Task: estimate the DFT-PBE result for a (001)-oriented wolframite-type TaScO4 surface (10.3 Å film).
Answer: surface energy σ 1.27 J/m²

Task: estimate the DFT-PBE result for the (11-20) surface of PdSe (P63/mmc) (7.6 Å film) (remark: doubtful: it includes the strain energy of another functional's geometry).
Answer: surface energy σ 0.47 J/m²

Task: estimate the PET-OMat-S (machine-learned potential) result for a (100)-oriented tetragonal RhLaGe3 surface (#107) (8.8 Å film).
Answer: surface energy σ 0.89 J/m²

Task: estimate the DFT-PBEsol result for a (001)-oriented gamma-AlLiO2 surface (6.3 Å film).
Answer: surface energy σ 1.65 J/m²